Simulation summary

With r2SCAN, we obtain for simple cubic germanium (1 1 1) (Pm-3m, No. 221) (film thickness 9.2 Å) a DOS near E<sub>F</sub> (about ±0.2 eV) of 0.668 states/eV per atom.